DFT results

Formula	Symmetry	System	Method	Result
cubic YGa3 intermetallic	Pm-3m	-	r2SCAN-L	density of states within about 0.4 eV of the Fermi energy 0.394 states/eV per atom
monoclinic In2PbCl2Br2	C2/m	+2.4% isotropic strain within the (001) plane	TPSS	calculated direct gap E_g,dir 1.836 eV